Calculated properties

| Crystal | System | Method | Remark | Bader charge averaged over the cations in cation plane 7 [e] | Bader charge averaged over the cations in cation plane 8 [e] |
|---|---|---|---|---|---|
| parallel-plate capacitor of wurtzite-type Al$_{0.67}$Sc$_{0.33}$N(0001) with both Ir(111) plates grounded | 8 cation planes thick, ordered alloy with zigzag chains of the rarer cation, fcc Ir strained to fit the film, abrupt single-domain model, polarized from bottom to top, with one N vacancy in the outermost layer at the bottom interface, one per 55 Å², neutral cell, planes counted from the interface that the polarization points away from | r2SCAN+rVV10 | not checked against measurements | 2.22 | 2.17 |
| ferroelectric o-phase (Pca21) Hf$_{0.5}$Zr$_{0.5}$O$_2$ (001) layer between two grounded O-terminated IrO$_2$ (100) contacts | 8 cation planes thick, ordered alloy, rutile IrO2 strained to fit the film, abrupt single-domain model, polarization counted from cubic fluorite, with 1/2 O removed for each outermost cation at its top interface, polarized toward the top interface, planes counted from the interface that the polarization points away from | r2SCAN+rVV10 | not checked against measurements; an electrode reconstructed; the film became distorted at an interface | 2.66 | 2.57 |
| parallel-plate capacitor of wurtzite-type Al$_{0.67}$Sc$_{0.33}$N(0001) with both Pt(111) plates grounded | 8 cation planes thick, ordered alloy with zigzag chains of the rarer cation, fcc Pt strained to fit the film, abrupt single-domain model, polarized from bottom to top, with one added N atom in the layer of cation plane 5 from the bottom, one per 55 Å², neutral cell, planes counted from the interface that the polarization points away from | r2SCAN+rVV10 | not checked against measurements | 2.23 | 2.19 |
| wurtzite Al$_{0.67}$Sc$_{0.33}$N(0001) film sandwiched between Ti-terminated TiN(111) electrodes under short-circuit conditions | 8 cation planes thick, ordered alloy with zigzag chains of the rarer cation, rock-salt TiN strained to fit the film, abrupt single-domain model, with Nb in place of the metal of the electrode's first plane at its top interface, polarized toward the top interface, planes counted from the interface that the polarization points away from | r2SCAN+rVV10 | not checked against measurements; the electrode is strained by up to 5.6% | 2.22 | 1.94 |